Within optB88-vdW, Pb4Cd2Se5Te [P-3m1, trigonal] is found to have a single-crystal elastic constant C13 of 35.31 GPa, a single-crystal elastic constant C33 of 72.79 GPa, a single-crystal elastic constant C44 of 28.97 GPa, a Poisson's ratio (Hill) of 0.291, a polycrystalline longitudinal elastic wave velocity v_l of 3.260 km s⁻¹ and a transverse acoustic velocity v_T in polycrystalline form of 1.769 km s⁻¹. TiNi3Zn2(10-10) [P-3m1, trigonal] (film thickness 7.1 Å) was studied in MACE-MPA-0 (machine-learned potential), where its surface energy per unit area equals 1.78 J m-2. Aluminum substituting for gallium in Zr2PdGa [P4/mmm, tetragonal] (with 25% aluminum) was studied in LDA+SOC, where its N(E) within ~0.4 eV of E_F equals 0.783 states/eV per atom. Zn substituting for Ga in ZrAuGaSn [Pmmm] (1 in 8) was studied in r2SCAN, where its substitutional energy equals -0.04 eV. Within HSE06, LaCoNiP2(100) [I-4m2, tetragonal] (film thickness 7.6 Å) (remark: doubtful: it includes the strain energy of another functional's geometry) is found to have a surface energy per unit area of 1.40 J m-2. Within vdW-DF2, selenium substituting for sulfur (6-fold site) in ikunolite (Bi4S3) (1 in every 12 substituted) is found to have a N(E) within ~0.4 eV of E_F of 0.199 states/eV per atom. Within PET-OMat-S (machine-learned potential), MnPdPt3Zn3 [Pmmm, orthorhombic] is found to have a B_0 of 161 GPa. Within LDA, Mg2Zn3S2Te3 [R3m] is found to have a hole effective mass (harmonic mean over directions) of 0.283 m0. Within HSE06, the (10-10) surface of Cs2SnCl6 [P-3m1] (18.7 Å film) is found to have a calculated smallest valence-to-conduction band gap at the same k-point of 4.198 eV. When bulk Cs2SnCl6 (vacancy-ordered double perovskite, Fm-3m) is measured, the band gap is 3.9 eV. Cl substituting for P (6-fold site) in WP2 [C2/m] (1 in 24) was studied in HSE06, where its substitutional energy equals 2.93 eV. Within HISS+SOC, RuRh2Pt [I4/mmm, tetragonal] is found to have a calculated band gap E_g of 0.00 eV. Within r2SCAN, Bi substituting for Sn (4-fold site) in Sn2GeSi3N8 [R3m] (1 in 4) is found to have an a of 5.821 Å, a lattice constant c of 14.87 Å, a doped-site bond distance d_avg, averaged over the 4 nearest neighbours of 2.144 Å and a relative variation of the volume per atom of 2.584 %. A neutral indium monovacancy (site 2 of 7) in In7P5Sb2 [R3m, rhombohedral] (calculated in a cell of 42 atoms) was studied in r2SCAN+D3(BJ) (remark: doubtful: the moment doesn't fit the electron count, so bands are partly filled on this k-mesh), where its net spin magnetisation per cell equals 2.111 μB and its largest local magnetic moment (spin contribution) equals 0.358 μB. cubic Laves phase ZrIr2 was studied in PBEsol, where its N(E) within ~0.4 eV of E_F equals 0.961 states/eV per atom. CaMgAu5 [I-4m2] was studied in PET-OMAD-S (machine-learned potential), where its B_0 equals 104 GPa. A thin film exposing the (110) face of CoPt5 (approx. thickness: 8 Å, orientation: {100} (parent cubic basis)) was studied in r2SCAN, where its N(E) within ~0.2 eV of E_F equals 1.044 states/eV per atom, its near-E_F spin polarization equals -14.46 % and its largest local magnetic moment (spin contribution) equals 2.285 μB. Mg2STe [I-42d] was studied in r2SCAN, where its calculated band gap E_g equals 3.14 eV. Within HSEsol, Ta2MoO6 [C2/m, monoclinic] is found to have a magnetization M of 0.44 μB per atom. Within PBEsol, bismuth substituting for tellurium (site 1 of 2) in CsRbAg2ZrTe4 [P2, monoclinic] (1 in every 16 substituted) (remark: doubtful: the moment doesn't fit the electron count, so bands are partly filled on this k-mesh) is found to have a net spin magnetisation per cell of 0.750 μB and a largest local magnetic moment (spin contribution) of 0.187 μB. Within PBEsol, V7Fe6 [R-3m, rhombohedral] (remark: without LO-TO splitting) is found to have a highest optical phonon frequency at Γ of 402 1/cm. The (010) surface of V5Ru6Zn [Cmmm] (18.9 Å film) was studied in HISS, where its N(E) within ~0.2 eV of E_F equals 0.586 states/eV per atom. Bismuth substituting for arsenic in Cu3AsSSe3 [Cm, monoclinic] (1 in every 4 substituted) was studied in r2SCAN, where its N(E) within ~0.4 eV of E_F equals 0.402 states/eV per atom. Within r2SCAN, Mg2Cd2HgSeTe4 [Cm, monoclinic] is found to have a hole effective mass (harmonic mean over directions) of 0.287 m0, an isotropic shear modulus μ (Hill approximation) of 13.94 GPa, an aggregate Young's modulus Y (VRH) of 37.49 GPa, a mixing enthalpy with respect to Imm2 Cd4HgSeTe4 and Imm2 Mg4HgSeTe4 of 1.618 meV atom⁻¹, a Poisson's ratio (Hill) of 0.345 and a polycrystalline longitudinal elastic wave velocity v_l of 3.336 km s⁻¹. Within GAM, a free-standing 2D crystal of SbSeCl [P6_3mc, hexagonal] (1 monolayer) (remark: doubtful) is found to have a conduction band minimum below the vacuum level of 5.17 eV.